First-principles data

GFN1-xTB (tight binding) run on ordered Sn0.2Si0.8C (space group #119), -0.75% biaxial strain parallel to (100) finished: calculated minimum direct band gap = 2.082 eV